We ran DFT (r2SCAN) on monoclinic TiRu3B2 (C2/m, #12) and found that its average volume per atom is 11.2 Å³ per atom. When orthorhombic Co2NiPt (Cmcm, #63) is calculated with r²SCAN+DMFT at 600 K with a fixed double counting, paramagnetic, the Eg (DMFT, paramagnetic) is 0.0 eV, the maximum instantaneous local moment along a single axis (DMFT) is 1.66 Bohr magnetons and the max. long-lived local moment mz (DMFT, PM phase) is 1.00 Bohr magnetons.